| Formula | System | Theory | Remark | Isotropic HFCC of magnesium-25 [MHz] | Axial component b of the ²⁵Mg hyperfine tensor (A∥ = A_iso + 2b) [MHz] |
|---|---|---|---|---|---|
| magnesium monoxide | O monovacancy neighboring N substituting for O (VO–NO), charge 0, spin 1/2, about C2v symmetry, nucleus: Mg with 1 N at 2.04 Å and 4 O at 2.04 to 2.13 Å, 3.14 Å from the atom with the most spin, mean of 2 alike | PBEsol on HSE06 geometries | the isotropic part lacks core polarization | -3.31 | -0.98 |